| Crystal | Space group | Method | Remark | Highest phonon wavenumber at q = 0 (without LO–TO splitting) [cm-1] |
|---|---|---|---|---|
| monoclinic K4P2S6·4H2O | P2_1/c, no. 14 | r2SCAN | without LO-TO splitting | 3599 |
| tetragonal BaSiP2 | I-42d, no. 122 | r²SCAN+rVV10 | without LO-TO splitting | 467 |
| tetragonal Au2CdF8 | P4/mcc, no. 124 | r2SCAN | without LO-TO splitting | 642 |
| trigonal Ti2MnS6 | P-3m1, no. 164 | r²SCAN+U+rVV10 | without LO-TO splitting | 409 |
| rhombohedral Cr3Mg2YS8 | R-3m, no. 166 | r2SCAN | without LO-TO splitting | 377 |
| monoclinic PtLa2CaO6 | P2_1/c, no. 14 | r2SCAN | without LO-TO splitting | 644 |
| monoclinic Fe4TmBaO7 | P2_1, no. 4 | r²SCAN+U | without LO-TO splitting | 643 |
| monoclinic TeS2O8 | C2/m, no. 12 | r²SCAN+rVV10 | has imaginary modes; without LO-TO splitting | 1312 |
| β-NbO5P | Pnma, no. 62 | r2SCAN | has imaginary modes; without LO-TO splitting | 1219 |
| tetragonal CoSb2O4 | P4_2/m, no. 84 | r²SCAN+U | without LO-TO splitting | 734 |
| trigonal IrAgSrF6 | P-31c, no. 163 | r2SCAN | has imaginary modes; without LO-TO splitting | 535 |
| trigonal Mo2WSe4S2 | P3m1, no. 156 | r²SCAN+rVV10 | without LO-TO splitting | 425 |
| hexagonal RbGa3Se2O6F6 | P6_3mc, no. 186 | r2SCAN | without LO-TO splitting | 887 |
| Ac2SiI2 | R-3m | r²SCAN+rVV10 | without LO-TO splitting | 259 |
| rhombohedral BaTa2O11P2 | R-3m, no. 166 | r2SCAN | has imaginary modes; without LO-TO splitting | 1196 |
| calcite-type GaBO3 | - | r2SCAN | without LO-TO splitting | 1251 |